[OFR2] SeO3 (Cmcm), at 1 GPa: calculated smallest direct gap = 2.260 eV
[HSE06] CdAs2 (I4122), -1% biaxial strain in the (110) plane: calculated smallest direct gap = 1.570 eV, median energy of the optical transitions = 3.933 eV, energy relative to the unstrained cell = 1.917 meV/atom, mean in-plane stress, positive in tension = -1.089 GPa
[HSE06] ZnPb3S4 (#31): calculated smallest direct gap = 1.717 eV
[GW (G0W0 from PBE)] B4 MgSe, -2.25% uniaxial strain along [1-100]: calculated smallest direct gap = 4.176 eV; vs expt.: unstrained MgSe (zinc blende, F-43m): band gap 4.05 eV (300 K)